Be2TeSe (space group P-4m2, no. 115)
functional: rSCAN
BeTe–BeSe mixing energy (F-43m endmembers as reference): 43.04 meV/atom